First-principles data

La4GeTeS2 [P2/m] by r2SCAN+rVV10 → unscreened plasma energy of the conduction electrons 3.31 eV, minimum unscreened plasma energy over polarizations 2.95 eV, lowest plasmon energy 11.08 eV, α_s (opaque sample) 62 %, visible light transmittance of a 10 nm film 56 %, width of the photon-energy range with hyperbolic dispersion 0.00 eV